Computed values

Q: What does r2SCAN give for RuLa2 (No. 62)?
A: The ε″ (interband, 0.5 eV) is 55, the ε″ (interband, 0.75 eV) is 33, the ε″ (interband, 1 eV) is 26, the ε″ (interband, 1.25 eV) is 24, the ε″ (interband, 1.5 eV) is 24 and the ε″ (interband, 2 eV) is 20.